Calculated properties

We ran r²SCAN-D4//ωB97X-D3(BJ) on the reaction AlCl2(NiPr2)(g) + e⁻ → AlCl(NiPr2)(g) + Cl⁻(g) (remark: not checked against measurements) and found that its thermochemical threshold energy at 0 K is 1.42 eV. We ran B2GP-PLYP-D3(BJ)//ωB97X-D3(BJ) on the gas-phase dissociative ionization e⁻ + InH2Et → InH2⁺ + C2H5 + 2 e⁻ (remark: not checked against measurements) and found that its thermochemical threshold energy at 0 K is 9.12 eV. When the gas-phase dissociative electron attachment e⁻ + ZnMe(nBu) → Zn(nBu)⁻ + CH3 is calculated with r²SCAN-D4//ωB97X-D3(BJ) (remark: not checked against measurements), the thermochemical threshold energy at 0 K is 2.19 eV. When the gas-phase dissociative electron attachment e⁻ + SnHF2 → SnHF + F⁻ is calculated with CCSD(T)//ωB97X-D3(BJ) (remark: not checked against measurements), the thermochemical threshold energy at 0 K is 0.14 eV. When the gas-phase dissociative ionization e⁻ + W(vinyl)F5 → WF5⁺ + C2H3 + 2 e⁻ is calculated with ωB97M-V//ωB97X-D3(BJ) (remark: not checked against measurements), the thermochemical threshold energy at 0 K is 11.47 eV. We ran ωB97M-V//ωB97X-D3(BJ) on the gas-phase dissociative electron attachment e⁻ + CoCp(CO)(PH3) → Co(CO)(PH3)⁻ + Cp (remark: not checked against measurements; the double hybrid and the other functionals disagree; a ground state's spin is unsure; spin-contaminated; a structure keeps a stray imaginary mode) and found that its thermochemical threshold energy at 0 K is 3.22 eV. When the gas-phase ion-pair formation e⁻ + MoCl6 → MoCl5⁺ + Cl⁻ + e⁻ is calculated with B2GP-PLYP-D3(BJ)//ωB97X-D3(BJ) (remark: not checked against measurements), the thermochemical threshold energy at 0 K is 6.98 eV. We ran B2GP-PLYP-D3(BJ)//ωB97X-D3(BJ) on the reaction MoO2Cl2(py)(g) + e⁻ → MoOCl2(py)(g) + O⁻(g) (py: pyridine) (remark: not checked against measurements; a ground state's spin is unsure) and found that its thermochemical threshold energy at 0 K is 4.53 eV. When the gas-phase ion-pair formation e⁻ + CH2CHO → CH2=C=O⁺ + H⁻ + e⁻ (parent molecule: vinoxy radical) is calculated with PBE0-D3(BJ)//ωB97X-D3(BJ) (remark: not checked against measurements), the thermochemical threshold energy at 0 K is 10.49 eV. We ran B2GP-PLYP-D3(BJ)//ωB97X-D3(BJ) on the gas-phase dissociative ionization e⁻ + Zr(OtBu)4 → Zr(OtBu)3 + OtBu⁺ (rearranged) + 2 e⁻ (remark: not checked against measurements) and found that its thermochemical threshold energy at 0 K is 10.97 eV. We ran PBE0-D3(BJ)//ωB97X-D3(BJ) on the gas-phase dissociative ionization e⁻ + InH2(iPr) → InH2 + iPr⁺ + 2 e⁻ (remark: not checked against measurements) and found that its thermochemical threshold energy at 0 K is 9.52 eV. We ran r²SCAN-D4//ωB97X-D3(BJ) on the gas-phase dissociative electron attachment e⁻ + WS → W + S⁻ (remark: not checked against measurements; includes a large, rough spin-orbit shift; a ground state's spin is unsure) and found that its thermochemical threshold energy at 0 K is 2.60 eV. When electron-impact ion-pair formation from gas-phase CrI2 giving CrI⁺ and I⁻ is calculated with CCSD(T)//ωB97X-D3(BJ) (remark: not checked against measurements), the thermochemical threshold energy at 0 K is 7.47 eV. We ran PBE0-D3(BJ)//ωB97X-D3(BJ) on the gas-phase dissociative electron attachment e⁻ + Nb(NtBu)(OH)2 → Nb(NtBu)(OH) + OH⁻ (remark: not checked against measurements; a ground state's spin is unsure) and found that its thermochemical threshold energy at 0 K is 3.64 eV. We ran ωB97M-V//ωB97X-D3(BJ) on the reaction PtI4(g) + e⁻ → PtI3(g) + I⁻(g) (remark: not checked against measurements) and found that its thermochemical threshold energy at 0 K is -1.98 eV. When the reaction SI2(g) + e⁻ → SI⁻(g) + I(g) is calculated with CCSD(T)//ωB97X-D3(BJ) (remark: not checked against measurements), the thermochemical threshold energy at 0 K is -1.01 eV. When the gas-phase ion-pair formation e⁻ + Hmmp → CH3OCHC(CH3)2OH⁺ + H⁻ + e⁻ (parent molecule: 1-methoxy-2-methyl-2-propanol) is calculated with PBE0-D3(BJ)//ωB97X-D3(BJ) (remark: not checked against measurements), the thermochemical threshold energy at 0 K is 9.69 eV. When the gas-phase dissociative electron attachment e⁻ + RuMe3 → RuMe2⁻ + CH3 is calculated with B2GP-PLYP-D3(BJ)//ωB97X-D3(BJ) (remark: not checked against measurements; a ground state's spin is unsure), the thermochemical threshold energy at 0 K is 1.50 eV. We ran PBE0-D3(BJ)//ωB97X-D3(BJ) on the gas-phase dissociative ionization e⁻ + IrCp(PH3) → Ir(PH3)⁺ + Cp + 2 e⁻ (remark: not checked against measurements) and found that its thermochemical threshold energy at 0 K is 10.58 eV. When electron-impact ion-pair formation from gas-phase SiHFBr giving SiHBr⁺ and F⁻ is calculated with r²SCAN-D4//ωB97X-D3(BJ) (remark: not checked against measurements), the thermochemical threshold energy at 0 K is 10.82 eV. We ran ωB97M-V//ωB97X-D3(BJ) on the gas-phase dissociative electron attachment e⁻ + SiMeBr3 → SiMeBr2⁻ + Br (remark: not checked against measurements) and found that its thermochemical threshold energy at 0 K is 1.46 eV. We ran CCSD(T)//ωB97X-D3(BJ) on the gas-phase dissociative electron attachment e⁻ + MoO2(OMe) → MoO(OMe)⁻ + O (remark: not checked against measurements; some of this molecule's thresholds have a large triples correction) and found that its thermochemical threshold energy at 0 K is 5.38 eV. When dissociative electron ionisation of an isolated NbF2Cl molecule into NbF2⁺, atomic chlorine and 2 outgoing electrons is calculated with ωB97M-V//ωB97X-D3(BJ) (remark: not checked against measurements), the thermochemical threshold energy at 0 K is 12.35 eV. When the gas-phase ion-pair formation e⁻ + ZnH(iPr) → Zn(iPr)⁺ + H⁻ + e⁻ is calculated with PBE0-D3(BJ)//ωB97X-D3(BJ) (remark: not checked against measurements), the thermochemical threshold energy at 0 K is 9.24 eV. When the OH⁻ + RhO(OH) fragmentation channel in DEA to gaseous RhO(OH)2 is calculated with ωB97M-V//ωB97X-D3(BJ) (remark: not checked against measurements), the thermochemical threshold energy at 0 K is 1.15 eV. When the gas-phase reaction e + TiHF2 → TiHF + F⁺ + 2e is calculated with CCSD(T)//ωB97X-D3(BJ) (remark: not checked against measurements), the thermochemical threshold energy at 0 K is 23.87 eV. We ran PBE0-D3(BJ)//ωB97X-D3(BJ) on the gas-phase dissociative ionization e⁻ + IrCp(CO)(PF3) → IrCp(CO) + PF3⁺ + 2 e⁻ (remark: not checked against measurements; a ground state's spin is unsure) and found that its thermochemical threshold energy at 0 K is 14.22 eV. We ran PBE0-D3(BJ)//ωB97X-D3(BJ) on the gas-phase dissociative ionization e⁻ + ReH3 → ReH2⁺ + H + 2 e⁻ (remark: not checked against measurements; a ground state's spin is unsure) and found that its thermochemical threshold energy at 0 K is 10.14 eV. We ran r²SCAN-D4//ωB97X-D3(BJ) on the gas-phase dissociative ionization e⁻ + IrO4 → IrO3 + O⁺ + 2 e⁻ (remark: not checked against measurements; the double hybrid and the other functionals disagree) and found that its thermochemical threshold energy at 0 K is 16.70 eV. When the gas-phase dissociative ionization e⁻ + TeH(vinyl) → TeH + C2H3⁺ + 2 e⁻ is calculated with B2GP-PLYP-D3(BJ)//ωB97X-D3(BJ) (remark: not checked against measurements), the thermochemical threshold energy at 0 K is 11.15 eV. When dissociative electron capture by TaH yielding Ta⁻ + H in the gas phase is calculated with ωB97M-V//ωB97X-D3(BJ) (remark: not checked against measurements; includes a large, rough spin-orbit shift; a ground state's spin is unsure; an atom's spin-orbit lowering may be too small), the thermochemical threshold energy at 0 K is 2.55 eV. When the gas-phase dissociative ionization e⁻ + AlCl2(StBu) → AlCl2 + StBu⁺ (rearranged) + 2 e⁻ is calculated with PBE0-D3(BJ)//ωB97X-D3(BJ) (remark: not checked against measurements), the thermochemical threshold energy at 0 K is 10.02 eV.